DFT results

When the (1-10) facet of ZnAl2SeS3 (P1) (terminated by half a plane of AlSeS over ZnAlS2) is calculated with r²SCAN, the mean surface energy γ is 0.77 J m⁻², the occupied surface-state energy relative to the VBM is 0.95 eV and the isotropic part of the mean tensile surface stress is 0.1 N/m.

When a random substitutional alloy of Pt0.25Pd0.75S (P4_2/m) is calculated with HSE, the calculated smallest direct band-gap energy Eg,dir is 1.20 eV and the calculated band gap bowing parameter is 0.21 eV.